{"formula": "substrate-free ultrathin HfO2 film (polar orthorhombic Pmn21 parent phase, (101) orientation, 8 cation layers)", "case": "indexed on a 3.4 × 5.1 × 3.8 Å cell, bare, faces named by its polarization as cut", "xc": "one-shot HSE06 on r2SCAN+rVV10 orbitals and geometries", "remark": "not checked against measurements; the film left that phase as it relaxed, and what it became depends on the search", "surface excess energy per unit area relative to the parent crystal, averaged over both sides [J/m2]": 1.488, "energy with respect to the bulk monoclinic (P21/c) phase [meV per cation]": 439.6}
{"formula": "a free-standing (011) film of 7 cation layers cut from polar orthorhombic (Pca21) ZrO2", "case": "polar axis c, bare", "xc": "one-shot HSE06 on r2SCAN+rVV10 orbitals and geometries", "remark": "not checked against measurements; includes the effect of the field from its faces' net charge; it may have no barrier to the lower form; only metastable", "surface excess energy per unit area relative to the parent crystal, averaged over both sides [J/m2]": 1.596, "energy with respect to the bulk monoclinic (P21/c) phase [meV per cation]": 600.8}
{"formula": "isolated slab with 5 metal-atom layers built from bulk ferroelectric Pca21 Hf0.5Zr0.5O2 in the (111) orientation", "case": "polar axis c, Hf and Zr in alternate planes, with 4 H2O taken up on each face per 45 Å² cell", "xc": "one-shot HSE06 on r2SCAN+rVV10 orbitals and geometries", "remark": "not checked against measurements; includes the effect of the field from its faces' net charge", "surface excess energy per unit area relative to the parent crystal and gaseous H2O at 0 K, averaged over both sides [J/m2]": -0.104, "energy measured from the monoclinic (P21/c) bulk and a reservoir of free H2O at 0 K [meV per cation]": 36.8}